Formula & System & Theory & Remark & Result \\
\hline
freestanding (110)-oriented tetragonal ZrO₂ (P42/nmc) thin film with a thickness of 8 cation layers & indexing cell 3.6 Å × 3.6 Å × 5.2 Å, H₂O uptake of 2 per 26 Å² per side & HSE06 on r2SCAN+rVV10 geometries & not checked against measurements; sensitive to the arrangement of H & magnitude of the vacuum-level offset between the two faces 0.00 eV; shift in bulk-based ionization potential from the bare-slab value (averaged over both surfaces) -2.08 eV \\
substrate-free TiO₂ film (tetragonal rutile, P42/mnm) with (101) orientation and 6 layers of cations & 1 adsorbed H₂O per face in a 2×1 cell (50 Å²) & LDA on r2SCAN+rVV10 geometries & not checked against measurements; sensitive to the arrangement of H & magnitude of the vacuum-level offset between the two faces 0.00 eV \\
freestanding (112)-oriented tetragonal Hf₀.₅Zr₀.₅O₂ (P42/nmc) thin film with a thickness of 8 cation layers & cations ordered in alternating Hf and Zr planes, 5 H₂O added to each face of the 37 Å² surface cell, Miller indices for a 3.6 × 3.6 × 5.2 Å cell & LDA on r2SCAN+rVV10 geometries & not checked against measurements; the film left that phase as it relaxed, and what it became depends on the search; some molecules are loosely bound and turn easily; sensitive to the arrangement of H & magnitude of the vacuum-level offset between the two faces 0.01 eV \\
slab model of the orthorhombic Pbcn HfO₂ (100) surface (free-standing, 6 cation layers) & indexing cell 4.9 Å × 5.7 Å × 5.2 Å, H₂O uptake of 2 per 30 Å² per side & r2SCAN on r2SCAN+rVV10 geometries & not checked against measurements; sensitive to the arrangement of H & magnitude of the vacuum-level offset between the two faces 0.00 eV \\